Relaxed structures from a DFT study of Mg on Hf's site next to Y on Hf's site in HfZrO4 (Pc)

They can include metastable forms and reference structures, such as a clean host or a free molecule. Learned potentials proposed many of the starting structures, and made any amorphous part.

A periodic cell (Hf22MgO96YZr24, charge -1), relaxed in HSE06:
144
Lattice="-5.2703 -10.0914 5.0721 -5.2277 5.0457 -10.1443 5.2845 -5.0457 -10.1443" pbc="T T T"
Zr 0.001 -1.142 -17.841
O -1.421 -4.946 -16.533
O -1.257 0.091 -16.506
O -3.257 -2.997 -15.976
O 1.651 -2.65 -16.011
O 0.208 -2.404 -16.037
Hf -2.412 -6.203 -15.219
Y -2.505 -1.183 -15.136
Mg 0.232 -4.114 -15.024
O -3.827 -5.246 -13.955
O -1.22 -4.899 -13.929
O -3.88 -0.104 -13.895
O -1.139 0.218 -13.904
O -4.47 -2.83 -13.467
O -4.522 -7.917 -13.414
O -1.884 -7.229 -13.401
O 0.76 -2.895 -13.259
O -1.839 -2.202 -13.261
Zr -2.739 -8.878 -12.676
Zr -5.384 -6.231 -12.672
Zr -0.124 -6.204 -12.676
Zr -2.734 -3.899 -12.686
Zr 2.47 -3.855 -12.669
Zr -2.74 1.188 -12.675
Zr -0.108 -1.219 -12.645
O -3.949 -10.217 -11.424
O -1.343 -9.866 -11.404
O -4.011 -5.229 -11.401
O 1.262 -5.248 -11.363
O 3.877 -4.864 -11.402
O -1.363 -4.847 -11.383
O -4 -0.207 -11.402
O -1.38 0.19 -11.377
O -3.312 -7.88 -10.856
O -5.953 -7.25 -10.865
O -5.957 -2.207 -10.891
O -3.309 2.183 -10.897
O -0.683 -7.216 -10.844
O -3.312 -2.876 -10.844
O 1.97 -2.873 -10.803
O -0.649 -2.155 -10.76
Hf -2.421 -1.195 -10.153
Hf -5.051 1.165 -10.175
Hf -2.399 -11.148 -10.118
Hf -5.065 -8.929 -10.14
Hf 0.23 -8.89 -10.149
Hf -2.418 -6.209 -10.129
Hf 2.846 -6.213 -10.121
Hf -5.048 -3.86 -10.127
Hf 0.228 -3.867 -10.116
O -3.808 -10.256 -8.868
O -1.187 -9.879 -8.883
O -3.802 -5.218 -8.87
O -6.43 -4.867 -8.877
O -1.167 -4.853 -8.861
O 4.092 -4.852 -8.902
O -3.812 -0.192 -8.899
O -6.419 0.174 -8.905
O -1.198 0.187 -8.863
O 1.48 -5.227 -8.849
O -1.915 -12.26 -8.373
O -7.165 -2.189 -8.36
O -4.472 2.192 -8.449
O -4.529 -7.897 -8.331
O 0.733 -7.9 -8.347
O -7.164 -7.203 -8.325
O -1.913 -7.206 -8.316
O 3.42 -7.219 -8.251
O -4.547 -2.865 -8.317
O 0.737 -2.872 -8.296
O -1.922 -2.162 -8.305
Zr -2.8 1.124 -7.655
Zr -0.151 -11.278 -7.614
Zr -2.779 -8.885 -7.583
Zr 2.501 -8.943 -7.614
Zr -5.392 -6.222 -7.602
Zr -0.134 -6.217 -7.598
Zr -8.017 -3.854 -7.602
Zr -2.779 -3.852 -7.588
Zr 2.521 -3.884 -7.563
Zr -0.143 -1.19 -7.604
Zr -5.389 -1.146 -7.559
O 1.168 -5.159 -6.351
O -4.008 -10.273 -6.313
O 1.203 -10.334 -6.345
O -1.398 -9.903 -6.335
O -9.28 -5.236 -6.338
O -4.032 -5.231 -6.326
O -6.654 -4.867 -6.329
O -1.421 -4.859 -6.324
O -3.96 -0.192 -6.348
O -1.41 0.236 -6.323
O -0.715 -12.277 -5.805
O -3.338 -7.901 -5.783
O -5.957 -7.237 -5.789
O -0.684 -7.229 -5.789
O -8.583 -2.869 -5.796
O -3.331 -2.873 -5.761
O 1.951 -2.874 -5.76
O -5.956 -2.203 -5.779
O -0.708 -2.156 -5.795
Hf 0.188 -13.946 -5.098
Hf -2.44 -11.263 -5.054
Hf -5.079 -8.927 -5.064
Hf 0.203 -8.938 -5.091
Hf -7.691 -6.24 -5.078
Hf -2.444 -6.215 -5.069
Hf -5.074 -3.874 -5.055
Hf 0.16 -3.84 -5.058
Hf -2.469 -1.15 -5.074
O -3.828 -10.27 -3.795
O -1.196 -9.908 -3.8
O -9.066 -5.214 -3.823
O -3.831 -5.245 -3.804
O -6.455 -4.882 -3.803
O -1.223 -4.861 -3.811
O -3.814 -0.246 -3.752
O -1.207 0.184 -3.81
O -4.557 -7.92 -3.257
O -7.181 -7.235 -3.265
O -1.919 -7.231 -3.269
O 0.711 -2.819 -3.27
O -1.918 -2.191 -3.264
O -1.922 -12.268 -3.242
O -4.568 -2.895 -3.228
Zr -2.786 -8.909 -2.525
Zr -5.424 -6.237 -2.534
Zr -0.157 -6.224 -2.547
Zr -2.789 -3.862 -2.541
Zr -0.167 -1.169 -2.533
O -4.047 -10.279 -1.255
O -1.418 -9.91 -1.253
O -4.04 -5.242 -1.262
O -1.407 -4.868 -1.278
O -3.392 -7.884 -0.734
O -6.103 -7.263 -0.734
O -3.318 -2.869 -0.696
O -0.718 -2.185 -0.714
Hf -2.458 -11.263 0.015
Hf -5.102 -8.919 0.002
Hf -2.448 -6.223 -0.002
O -3.838 -10.248 1.259
O -3.848 -5.241 1.252
O -4.579 -7.916 1.807

A periodic cell (Hf22MgO96YZr24, charge -1), relaxed in DD-r2SCAN (20.5% exact exchange):
144
Lattice="-5.2573 -10.0683 5.0593 -5.2122 5.0342 -10.1186 5.2723 -5.0342 -10.1186" pbc="T T T"
Zr 0.003 -1.141 -17.794
O -1.402 -4.931 -16.487
O -1.239 0.103 -16.466
O 0.185 -2.386 -15.976
O -3.242 -3.004 -15.92
O 1.631 -2.65 -15.944
Hf -2.401 -6.188 -15.181
Y -2.481 -1.187 -15.106
Mg 0.233 -4.11 -14.995
O -3.82 -5.245 -13.923
O -1.219 -4.881 -13.899
O -3.868 -0.117 -13.868
O -1.135 0.223 -13.872
O -4.515 -7.913 -13.369
O -1.884 -7.201 -13.356
O -4.465 -2.841 -13.42
O 0.748 -2.906 -13.211
O -1.843 -2.183 -13.207
Zr -2.723 -3.893 -12.655
Zr -2.726 -8.862 -12.647
Zr -5.364 -6.218 -12.64
Zr -0.118 -6.189 -12.646
Zr 2.469 -3.852 -12.639
Zr -0.1 -1.217 -12.612
Zr -2.727 1.178 -12.646
O -3.925 -10.202 -11.397
O -1.329 -9.844 -11.375
O -3.987 -5.223 -11.372
O 3.879 -4.852 -11.374
O -1.347 -4.834 -11.354
O -3.978 -0.213 -11.375
O 1.272 -5.244 -11.337
O -1.363 0.191 -11.349
O -5.935 -2.2 -10.851
O -3.293 2.171 -10.856
O -3.295 -7.87 -10.815
O -5.928 -7.228 -10.822
O -0.673 -7.197 -10.804
O -3.296 -2.877 -10.8
O 1.973 -2.874 -10.764
O -0.638 -2.147 -10.715
Hf -2.392 -11.123 -10.094
Hf -5.045 -8.912 -10.115
Hf 0.231 -8.875 -10.123
Hf -2.408 -6.195 -10.104
Hf 2.841 -6.199 -10.097
Hf -5.033 -3.856 -10.102
Hf 0.23 -3.863 -10.093
Hf -2.411 -1.192 -10.128
Hf -5.035 1.157 -10.15
O -1.19 -9.852 -8.864
O -3.797 -5.217 -8.851
O -6.418 -4.85 -8.856
O 4.075 -4.838 -8.883
O -3.807 -0.201 -8.88
O -6.408 0.18 -8.886
O -3.802 -10.243 -8.849
O 1.469 -5.225 -8.832
O -1.169 -4.836 -8.842
O -1.2 0.193 -8.844
O -4.47 2.173 -8.413
O -1.917 -12.226 -8.343
O -4.52 -7.892 -8.299
O 0.725 -7.898 -8.313
O -7.15 -7.178 -8.292
O -1.912 -7.181 -8.285
O -4.54 -2.873 -8.285
O 0.73 -2.879 -8.265
O -7.15 -2.174 -8.328
O -1.923 -2.147 -8.272
O 3.402 -7.193 -8.215
Zr -0.147 -11.254 -7.595
Zr -2.766 -8.869 -7.564
Zr 2.498 -8.928 -7.594
Zr -5.374 -6.208 -7.584
Zr -0.13 -6.204 -7.58
Zr -7.991 -3.85 -7.584
Zr -2.767 -3.848 -7.571
Zr -0.14 -1.189 -7.586
Zr -2.791 1.119 -7.634
Zr 2.516 -3.878 -7.547
Zr -5.371 -1.146 -7.542
O -3.986 -10.256 -6.297
O 1.211 -10.319 -6.331
O -1.384 -9.88 -6.319
O -9.243 -5.23 -6.322
O -4.01 -5.226 -6.31
O 1.177 -5.155 -6.337
O -6.625 -4.854 -6.313
O -1.405 -4.847 -6.308
O -3.941 -0.196 -6.332
O -1.397 0.234 -6.307
O -0.707 -12.248 -5.778
O -3.323 -7.89 -5.755
O -5.934 -7.218 -5.759
O -0.676 -7.212 -5.761
O -8.554 -2.87 -5.767
O -5.934 -2.196 -5.752
O -0.699 -2.151 -5.767
O -3.315 -2.873 -5.734
O 1.952 -2.874 -5.733
Hf 0.19 -13.919 -5.085
Hf -5.063 -8.911 -5.051
Hf 0.204 -8.924 -5.078
Hf -7.67 -6.226 -5.067
Hf -2.434 -6.202 -5.057
Hf -2.459 -1.15 -5.061
Hf -2.432 -11.239 -5.042
Hf -5.058 -3.87 -5.043
Hf 0.164 -3.839 -5.047
O -3.824 -10.256 -3.788
O -1.199 -9.881 -3.793
O -9.046 -5.21 -3.819
O -3.827 -5.243 -3.797
O -6.442 -4.865 -3.796
O -1.224 -4.845 -3.804
O -3.809 -0.253 -3.75
O -1.209 0.187 -3.803
O -1.92 -7.206 -3.25
O -1.922 -12.231 -3.223
O -4.552 -7.916 -3.238
O -7.173 -7.208 -3.244
O -4.561 -2.901 -3.21
O 0.704 -2.83 -3.249
O -1.918 -2.178 -3.243
Zr -2.775 -8.893 -2.52
Zr -5.407 -6.224 -2.529
Zr -0.152 -6.212 -2.542
Zr -2.779 -3.858 -2.535
Zr -0.162 -1.169 -2.527
O -4.026 -10.262 -1.252
O -4.021 -5.236 -1.258
O -1.393 -4.855 -1.275
O -1.404 -9.885 -1.25
O -3.38 -7.872 -0.719
O -6.088 -7.25 -0.722
O -3.303 -2.871 -0.68
O -0.71 -2.177 -0.697
Hf -2.45 -11.238 0.015
Hf -5.087 -8.905 0.001
Hf -2.441 -6.209 -0.003
O -3.845 -5.24 1.246
O -3.834 -10.236 1.253
O -4.573 -7.912 1.812

A periodic cell (Hf22MgO96YZr24, charge -1), relaxed in r2SCAN:
144
Lattice="-5.2808 -10.1022 5.078 -5.2348 5.0511 -10.1561 5.2962 -5.0511 -10.1561" pbc="T T T"
Zr 0.006 -1.145 -17.863
O -1.409 -4.948 -16.545
O -1.244 0.109 -16.526
O -3.255 -3.013 -15.976
O 1.641 -2.659 -15.994
O 0.167 -2.385 -16.029
Hf -2.41 -6.21 -15.24
Y -2.485 -1.189 -15.166
Mg 0.239 -4.123 -15.055
O -3.833 -5.267 -13.975
O -1.22 -4.895 -13.951
O -3.88 -0.12 -13.92
O -1.135 0.228 -13.924
O -4.488 -2.854 -13.47
O -4.538 -7.942 -13.42
O -1.895 -7.222 -13.405
O 0.748 -2.919 -13.255
O -1.854 -2.189 -13.256
Zr -2.736 -8.892 -12.698
Zr -5.386 -6.239 -12.689
Zr -0.117 -6.21 -12.695
Zr -2.734 -3.908 -12.705
Zr 2.482 -3.864 -12.688
Zr -0.1 -1.22 -12.661
Zr -2.738 1.183 -12.695
O -3.942 -10.235 -11.437
O -1.335 -9.873 -11.415
O 1.276 -5.263 -11.376
O -4.007 -5.24 -11.412
O 3.894 -4.868 -11.413
O -1.355 -4.849 -11.394
O -3.998 -0.214 -11.415
O -1.371 0.192 -11.388
O -3.309 -7.893 -10.853
O -5.953 -7.253 -10.858
O -5.962 -2.211 -10.889
O -3.307 2.18 -10.893
O -0.675 -7.223 -10.84
O -3.311 -2.884 -10.838
O 1.983 -2.882 -10.799
O -0.641 -2.157 -10.752
Hf -5.066 -8.941 -10.156
Hf 0.235 -8.904 -10.163
Hf -2.42 -1.197 -10.168
Hf -5.056 1.16 -10.19
Hf -2.4 -11.156 -10.134
Hf -2.417 -6.216 -10.144
Hf 2.856 -6.22 -10.137
Hf -5.054 -3.869 -10.142
Hf 0.234 -3.876 -10.133
O -3.816 -10.28 -8.881
O -1.191 -9.882 -8.897
O -3.809 -5.237 -8.884
O 1.481 -5.246 -8.865
O -6.442 -4.864 -8.89
O 4.098 -4.852 -8.916
O -1.169 -4.849 -8.874
O -3.819 -0.206 -8.915
O -6.431 0.182 -8.918
O -1.2 0.196 -8.877
O -1.93 -12.265 -8.374
O -7.186 -2.18 -8.36
O -4.495 2.175 -8.442
O -4.544 -7.92 -8.329
O 0.724 -7.928 -8.343
O -7.186 -7.199 -8.322
O -1.924 -7.203 -8.316
O -4.565 -2.885 -8.316
O 0.73 -2.891 -8.297
O -1.935 -2.152 -8.303
O 3.414 -7.214 -8.246
Zr -2.802 1.121 -7.667
Zr -0.147 -11.292 -7.627
Zr 2.511 -8.957 -7.625
Zr -2.778 -8.898 -7.595
Zr -5.396 -6.229 -7.615
Zr -0.129 -6.225 -7.611
Zr -8.025 -3.863 -7.614
Zr -2.777 -3.861 -7.602
Zr 2.53 -3.891 -7.578
Zr -0.139 -1.194 -7.617
Zr -5.392 -1.149 -7.573
O 1.214 -10.357 -6.351
O 1.18 -5.173 -6.358
O -3.961 -0.199 -6.354
O -4.006 -10.292 -6.316
O -1.392 -9.913 -6.339
O -9.287 -5.25 -6.343
O -4.03 -5.244 -6.33
O -6.657 -4.87 -6.334
O -1.414 -4.863 -6.329
O -1.405 0.236 -6.328
O -0.71 -12.293 -5.797
O -3.337 -7.914 -5.774
O -5.96 -7.245 -5.779
O -0.678 -7.239 -5.78
O -8.591 -2.878 -5.786
O -3.329 -2.881 -5.752
O 1.961 -2.882 -5.753
O -5.96 -2.206 -5.77
O -0.702 -2.161 -5.786
Hf 0.193 -13.966 -5.107
Hf -2.441 -11.276 -5.063
Hf 0.207 -8.954 -5.1
Hf -5.084 -8.942 -5.073
Hf -7.701 -6.247 -5.09
Hf -2.443 -6.223 -5.078
Hf -5.078 -3.882 -5.065
Hf 0.166 -3.852 -5.068
Hf -2.468 -1.153 -5.083
O -3.836 -10.293 -3.802
O -1.199 -9.911 -3.807
O -3.838 -5.263 -3.811
O -9.081 -5.23 -3.834
O -6.466 -4.879 -3.811
O -1.223 -4.859 -3.818
O -3.821 -0.255 -3.765
O -1.21 0.189 -3.818
O -4.577 -7.945 -3.251
O -7.208 -7.23 -3.256
O -1.933 -7.228 -3.263
O 0.703 -2.843 -3.262
O -1.931 -2.183 -3.256
O -1.934 -12.27 -3.235
O -4.585 -2.912 -3.222
Zr -0.152 -6.234 -2.555
Zr -2.787 -8.923 -2.532
Zr -5.43 -6.244 -2.541
Zr -2.79 -3.871 -2.547
Zr -0.162 -1.172 -2.54
O -4.048 -10.298 -1.253
O -1.414 -9.918 -1.251
O -4.042 -5.256 -1.26
O -1.403 -4.871 -1.276
O -3.397 -7.895 -0.72
O -6.12 -7.277 -0.721
O -3.318 -2.878 -0.68
O -0.713 -2.188 -0.698
Hf -2.46 -11.276 0.012
Hf -5.109 -8.935 -0.002
Hf -2.451 -6.23 -0.006
O -3.847 -10.273 1.257
O -3.858 -5.261 1.251
O -4.598 -7.941 1.818
